{"compound": "a parallel bilayer of PtS2 on GaS with its upper layer shifted 1/6 of the cell's long diagonal from AbbA AbC stacking", "system": "sites lettered from the bottom, anions in capitals, strained to a common lattice, AbbA BcA is at 1/3", "method": "r²SCAN+rVV10", "remark": "not checked against measurements", "energy relative to AbbA BcA stacking [meV per unit cell]": 49.66, "interlayer spacing between the facing atomic planes [Å]": 3.485, "electrostatic potential step (vacuum above minus below) [mV]": -89.8}
{"compound": "parallel bilayer of CdI2-type CaCl2 on InSe midway between AbbA BcA and AbbA CaB stacking", "system": "anion positions in capital letters, lowest plane first, strained to remove the lattice mismatch", "method": "LDA", "remark": "not checked against measurements", "energy relative to AbbA BcA stacking [meV per unit cell]": 12.98, "interlayer spacing between the facing atomic planes [Å]": 3.058, "electrostatic potential step (vacuum above minus below) [mV]": 103.0}